Formula & Space group & System & Functional & Remark & Result \\
\hline
AgAlTe2 & Pm & +3% uniaxial strain along [100] & DFT-LDA & doubtful: the average over energy may be far from the value at the Fermi level itself, and can even change the other way & density of electronic states g(E) within roughly 0.4 eV on either side of the Fermi level 0.472 states/eV per atom \\
Ca2SbTaO6 & I4/m & at 4 GPa & r²SCAN+D3(BJ) & - & mean atomic volume 13.1 Å³/atom \\